DFT results

Compound & Space group & Functional & ΔH$_{f}$ [eV per atom] \\
\hline
Fe2NiPb & P4/mmm & LDA & 0.3 \\